First-principles data

HfZr2Pt in No. 44 by r2SCAN meta-GGA -> n(Hf 5d) per atom summed over filled states 3.1, mean energy of the filled hafnium 5d states measured from the Fermi level -1.83 eV, n(Zr 4d) per atom summed over filled states 3.1, mean energy of the filled zirconium 4d states measured from the Fermi level -1.93 eV, n(Pt 5d) per atom summed over filled states 8.8, mean energy of the filled platinum 5d states measured from the Fermi level -4.13 eV
Ba2RhAuN in No. 123 by r2SCAN+rVV10 -> n(N 2p) per atom summed over filled states 4.2, mean energy of the filled nitrogen 2p states measured from the Fermi level -4.00 eV
SbI5F6 in No. 2 by r2SCAN+rVV10 -> n(F 2p) per atom summed over filled states 5.6, band center ε_2p − E_VBM of occupied F states -4.47 eV
ZrTi3Sb2As2 in No. 156 by r2SCAN meta-GGA -> n(Sb 5p) per atom summed over filled states 3.7, mean energy of the filled antimony 5p states measured from the Fermi level -3.05 eV, n(As 4s) per atom summed over filled states 1.5, mean energy of the filled arsenic 4s states measured from the Fermi level -11.93 eV, n(As 4p) per atom summed over filled states 3.8, mean energy of the filled arsenic 4p states measured from the Fermi level -3.96 eV
Sc4GaN3 in No. 194 by r2SCAN meta-GGA -> n(Sc 3d) per atom summed over filled states 1.5, mean energy of the filled scandium 3d states measured from the Fermi level -3.21 eV, n(Ga 4s) per atom summed over filled states 1.3, mean energy of the filled gallium 4s states measured from the Fermi level -5.67 eV, n(Ga 4p) per atom summed over filled states 2.3, mean energy of the filled gallium 4p states measured from the Fermi level -1.94 eV
Gd2H4Se in R-3m by r2SCAN meta-GGA -> n(Se 4p) per atom summed over filled states 4.6, band center ε_4p − E_VBM of occupied Se states -2.74 eV
Y2Mo4Cu3C3 in No. 15 by r2SCAN meta-GGA -> n(Y 4d) per atom summed over filled states 2.2, mean energy of the filled yttrium 4d states measured from the Fermi level -2.78 eV, n(Mo 4d) per atom summed over filled states 5.1, mean energy of the filled molybdenum 4d states measured from the Fermi level -3.12 eV, n(Cu 3d) per atom summed over filled states 9.7, mean energy of the filled copper 3d states measured from the Fermi level -2.95 eV
Fe2Ni6Au in No. 12 by r2SCAN meta-GGA -> n(Fe 3d) per atom summed over filled states 6.6, mean energy of the filled iron 3d states measured from the Fermi level -3.49 eV, n(Ni 3d) per atom summed over filled states 8.8, mean energy of the filled nickel 3d states measured from the Fermi level -2.19 eV, n(Au 5d) per atom summed over filled states 9.6, mean energy of the filled gold 5d states measured from the Fermi level -5.59 eV
CsLiSO3·2H2O in No. 8 by r2SCAN meta-GGA -> n(O 2p) per atom summed over filled states 5.0, band center ε_2p − E_VBM of occupied O states -3.84 eV
AgVF5 in C2/c by r2SCAN+U -> n(Ag 4d) per atom summed over filled states 9.9, band center ε_4d − E_VBM of occupied Ag states -1.01 eV, n(V 3d) per atom summed over filled states 2.7, band center ε_3d − E_VBM of occupied V states -4.57 eV, n(F 2p) per atom summed over filled states 5.5, band center ε_2p − E_VBM of occupied F states -4.81 eV
Co5AuS8 in No. 216 by r2SCAN meta-GGA -> n(Au 5d) per atom summed over filled states 9.4, mean energy of the filled gold 5d states measured from the Fermi level -4.38 eV, n(Co 3d) per atom summed over filled states 7.6, mean energy of the filled cobalt 3d states measured from the Fermi level -1.98 eV, n(S 3p) per atom summed over filled states 4.5, mean energy of the filled sulfur 3p states measured from the Fermi level -4.10 eV
C4H12Si in No. 62 by r2SCAN+rVV10 -> n(Si 3p) per atom summed over filled states 1.9, n(C 2p) per atom summed over filled states 3.7, band center ε_2p − E_VBM of occupied C states -2.35 eV, n(H 1s) per atom summed over filled states 0.8, band center ε_1s − E_VBM of occupied H states -4.85 eV
Li2SnS3 in No. 15 by r2SCAN meta-GGA -> n(Sn 5s) per atom summed over filled states 1.1, band center ε_5s − E_VBM of occupied Sn states -7.58 eV, n(Sn 5p) per atom summed over filled states 2.0, n(S 3p) per atom summed over filled states 4.9, band center ε_3p − E_VBM of occupied S states -1.77 eV
HfAuIn in I4/mmm by r2SCAN meta-GGA -> n(In 5p) per atom summed over filled states 2.1, mean energy of the filled indium 5p states measured from the Fermi level -3.21 eV
C26H31NO4 in P1 by r2SCAN+rVV10 -> n(N 2p) per atom summed over filled states 3.4, band center ε_2p − E_VBM of occupied N states -3.81 eV
Sc2Ru5AlB2 in No. 127 by r2SCAN meta-GGA -> n(Sc 3d) per atom summed over filled states 1.7, mean energy of the filled scandium 3d states measured from the Fermi level -2.16 eV, n(Ru 4d) per atom summed over filled states 7.4, mean energy of the filled ruthenium 4d states measured from the Fermi level -2.35 eV, n(Al 3p) per atom summed over filled states 2.2, mean energy of the filled aluminum 3p states measured from the Fermi level -3.04 eV
Cr4Mn2Zn3N3 in No. 15 by r2SCAN meta-GGA -> n(N 2p) per atom summed over filled states 4.3, mean energy of the filled nitrogen 2p states measured from the Fermi level -5.99 eV
LiBa3Ru2O9 in Cmcm by r2SCAN meta-GGA -> n(Ba 5p) per atom summed over filled states 5.9, band center ε_5p − E_VBM of occupied Ba states -11.31 eV, n(Ru 4d) per atom summed over filled states 5.6, band center ε_4d − E_VBM of occupied Ru states -4.56 eV, n(O 2p) per atom summed over filled states 5.0, band center ε_2p − E_VBM of occupied O states -2.91 eV
YAgGa in P-62m by r2SCAN meta-GGA -> n(Y 4d) per atom summed over filled states 2.1, mean energy of the filled yttrium 4d states measured from the Fermi level -1.92 eV, n(Ag 4d) per atom summed over filled states 9.7, mean energy of the filled silver 4d states measured from the Fermi level -4.99 eV, n(Ga 4s) per atom summed over filled states 1.3, mean energy of the filled gallium 4s states measured from the Fermi level -6.34 eV
ordered Sr0.5Ca0.5F2 in No. 141 by r2SCAN meta-GGA -> n(F 2p) per atom summed over filled states 5.8, band center ε_2p − E_VBM of occupied F states -0.97 eV
K2NaUBr6 in No. 14 by r2SCAN+U -> n(K 3p) per atom summed over filled states 6.0, band center ε_3p − E_VBM of occupied K states -14.16 eV, n(U 6d) per atom summed over filled states 1.7, n(U 5f) per atom summed over filled states 3.2, band center ε_5f − E_VBM of occupied U states -0.09 eV, n(Br 4p) per atom summed over filled states 5.5
La4PtN2 in No. 63 by r2SCAN meta-GGA -> n(La 5d) per atom summed over filled states 1.8, mean energy of the filled lanthanum 5d states measured from the Fermi level -2.27 eV, n(La 4f) per atom summed over filled states 0.2, mean energy of the filled lanthanum 4f states measured from the Fermi level -2.25 eV, n(Pt 5d) per atom summed over filled states 8.9, mean energy of the filled platinum 5d states measured from the Fermi level -3.55 eV
K2Na2ThO4 in No. 12 by r2SCAN meta-GGA -> n(O 2p) per atom summed over filled states 5.0, band center ε_2p − E_VBM of occupied O states -1.11 eV
ScAgGaSn in No. 47 by r2SCAN meta-GGA -> n(Ga 4p) per atom summed over filled states 2.3, mean energy of the filled gallium 4p states measured from the Fermi level -3.29 eV, n(Sn 5s) per atom summed over filled states 1.4, mean energy of the filled tin 5s states measured from the Fermi level -7.72 eV, n(Sn 5p) per atom summed over filled states 2.8, mean energy of the filled tin 5p states measured from the Fermi level -3.40 eV